DFT results

## Ti4InBiN2 in P-6m2, (11-20) surface, 8.0 Å film
HSE06 results
remark: doubtful: it includes the strain energy of another functional's geometry
γ<sub>surf</sub>: 1.4 J/m^2

## Y2NiN2 in I4/mmm, Mn substituting for Ni, 1 in 5
HSE06 results
remark: doubtful: it includes the strain energy of another functional's geometry
ΔE<sub>sub</sub>: 0.4 eV